Calculations on an H atom (neighbours Zn at 1.65 Å (which has 3 O), Zn at 1.72 Å (3 O); nearest O at 2.73 and 2.78 Å) at interstitial H (charge -1; as H on metal; nearest metals Zn at 1.7 Å, Zn at 1.7 Å, Ga at 3.3 Å, Zn at 3.5 Å and In at 3.7 Å) in amorphous InGaZnO4 of low density (5.53 g/cm³) with r2SCAN (remark: such values missed their lab check, which had only other elements; a learned potential made the glass; usually not the lowest form at this charge) yield a C_Q (e²qQ/h) of ²H of 0.057 MHz and a η (EFG) of 0.46.